Calculations on diffusion of the Si self-interstitial along the coincidence interface of B20 CoSi(001) with TiN(001) (4:9 coincidence cell, rotation angle 0°, TiN strained by -2.4% and -2.4%) with RPBE (remark: the same calculation in r2SCAN missed its lab check; an idealized interface; not relaxed in its magnetic state; the interface was relaxed in a higher electronic state) yield a migration barrier (along [100]) of 1.92 eV and a migration barrier (along [010]) of 1.59 eV.
Calculations on interstitial F next to interstitial O in diamond cubic Si [Fd-3m] (net spin 0 μB at charge +1 and 1 μB at charge 0) with hybrid DFT (HSE06) (remark: one charge is never the lowest (negative U); such energies were too low in their lab check) yield a vertical photoionization energy (electron release from charge 0) of 0.62 eV and a vertical emission energy if radiative (hole capture at charge 0) of 0.52 eV.
With LAK on r2SCAN geometries, we obtain for an In atom (bonded to 5 O; 2.68 Å from the defect) at an O vacancy with one H 4.4 Å away (charge -1; as H on metal; the missing O was bonded to 3 In; the metals nearest to the vacant site are In at 1.5 Å, In at 2.2 Å, Ga at 2.5 Å, In at 2.7 Å and In at 3.5 Å) in a-InGaZnO (In:Ga:Zn = 3:1:2) (remark: such values missed their lab check, which had only other elements; a learned potential made the glass; it may ionize in a larger cell; metals trap two of the electrons, and in HSE06 such forms are almost never as stable as charge +1; includes a lasting rearrangement of the glass) a quadrupole coupling C_Q of ¹¹⁵In of -221 MHz.
Calculations on a vacancy of Ge next to interstitial O in zinc-blende SiGe [F-43m] (an ordered alloy, charge 0, C2v symmetry, local vibrational mode: the highest of 5, an asymmetric Si-O-Si stretch) with DFT (r2SCAN) yield an isotope shift of the harmonic wavenumber (¹⁸O in place of ¹⁶O at the defect's O) of -37.6 cm-1.
With transition-state theory with Eckart tunneling on PBE0-D3(BJ)//ωB97X-D3(BJ), we obtain for the gas-phase ligand exchange Al(CH3)2Cl + SiH2I2 → Al(CH3)2I + SiH2ClI (remark: not checked against measurements) a log10 of the rate constant in cm³ molecule⁻¹ s⁻¹ (100 °C, high-pressure limit) of -20.3, a log10 of the rate constant in cm³ molecule⁻¹ s⁻¹ (200 °C, high-pressure limit) of -19.3, a log10 of the rate constant in cm³ molecule⁻¹ s⁻¹ (300 °C, high-pressure limit) of -18.5 and a log10 of the rate constant in cm³ molecule⁻¹ s⁻¹ (400 °C, high-pressure limit) of -18.0.
With HSE06 on r2SCAN+rVV10 geometries, we obtain for polar orthorhombic (Pca21) HfO2 with Be on 3.12% of the cation sites and compensating vacancies on 1.56% of the O sites (polar-phase (111) in-plane lattice, ε_∥ = -2%, this phase in its lowest-energy epitaxial orientation, single quasirandom Hf31BeO63 supercell) (remark: not checked against measurements) a calculated band gap (counting any defect levels) of 5.33 eV.
With DFT (r2SCAN), we obtain for a Zn atom (bonded to 5 O at 1.89 to 2.41 Å) in a-InGaZnO (In:Ga:Zn = 2:1:3) (non-defective cell, melt-quench realization 4) (remark: such values missed their lab check; a learned potential made the glass) a quadrupole coupling C_Q of ⁶⁷Zn of -22.0 MHz and a field-gradient asymmetry η of 0.89.
Calculations on a pair made of a titanium-on-hafnium substitution and a tin-on-hafnium substitution in baddeleyite-type hafnium oxide (charge -1, spin 1/2, about C1 symmetry, nucleus: O with 3 Hf at 2.12 to 2.21 Å and 1 Ti at 2.19 Å, 2.19 Å from the atom with the most spin) with r2SCAN on HSE06 geometries (remark: in a test radical the isotropic part was over 25% off the all-electron value) yield an isotropic ¹⁷O hyperfine coupling a of 0.59 MHz and an axial ¹⁷O hyperfine coupling b (A∥ = a + 2b) of -1.96 MHz.